DFT results

* As2S2Se (space group R3m), on the lattice of Sb2S2Se: vdW-DF electron band mass 0.18 mₑ